First-principles data

* interstitial B at the coincidence interface of Al-terminated θ-CuAl2(001) with Ti(0001), 1 solute per 1.08 nm², 3:15 surface unit cell match, twist angle 15°, Ti strain 0.1% and -3.6%: r²SCAN (remark: not checked against measurements; an idealized interface, with no sites tried inside the Ti; the partner has distorted; may depend strongly on the coverage; the host has moments that may be an artifact; the interface was relaxed in a higher electronic state; a lower, rearranged form isn't counted; the conductor would break within itself first; the fracture surfaces are metastable) interstitial-solute segregation energy to the CuAl<sub>2</sub> fracture surface from bulk CuAl<sub>2</sub> (negative for favorable segregation) -0.12 eV